crystal & symmetry & theory & result \\
\hline
rhombohedral LaAlO3(0001)/hexagonal BeO(0001)A heterostructure & - & r²SCAN+rVV10 with HSE06 band edges & valence offset (film less substrate) -0.480 eV; conduction offset (film less substrate) -4.83 eV \\
Zr2IrZn & P21/m & r²SCAN & bulk modulus 136 GPa \\